Computed values

| Crystal | System | Functional | Remark | Binding energy Eb of the carbon 1s level with respect to the vacuum level of the surface without adsorbates (calibrated to one measured line) [eV] |
|---|---|---|---|---|
| α-cristobalite SiO₂ (101) with silanol number αOH = 4.9 nm⁻² (single silanols) | C atom (in a molecule with no bond to the surface; bonded to 3 H and N; one of 6 alike) of intact adsorbed ZrCp(NMe2)3, at a coverage of 0.61/nm² | PBEsol ΔSCF on r²SCAN+rVV10 geometries | its lab check passed, but had no case like this; at best metastable, as a reacted form is lower | 290.82 |
| clean m-HfO₂(1̄11) | C atom (in C6H18N3Sn; bonded to 3 H and N; C-N 1.47 Å; one of 5 alike) of the adsorbed product of the step Sn(NMe2)4 → Sn(NMe2)3* + NMe2*, at a coverage of 0.76/nm² | r²SCAN ΔSCF on r²SCAN+rVV10 geometries | its lab check passed, but had no case like this; the product may have lower forms | 291.17 |
| β-Si3N4(0001) with 6.0 NH2 and 6.0 NH per nm² | C atom (in a molecule with no bond to the surface; bonded to 3 H and C; one of 3 alike) of intact adsorbed (3-aminopropyl)triethoxysilane, coverage 0.67 per nm² | PBEsol ΔSCF on r²SCAN+rVV10 geometries | its lab check passed, but had no case like this | 289.47 |